orthorhombic Al4 Ba7 Ge9 in Fmm2, geometry optimized at the r²SCAN level, axis convention c < a < b / LAK + Boltzmann transport with a constant mean free path (remark: the same calculation in r2SCAN missed its lab check; so anisotropic that a polycrystal's value can lie far from the mean) / Hall carrier density at 295 K from the absolute value of the average Hall coefficient 0.516 ×10²² cm⁻³ / 295 K Hall mobility per nm of MFP 1.87 cm² V⁻¹ s⁻¹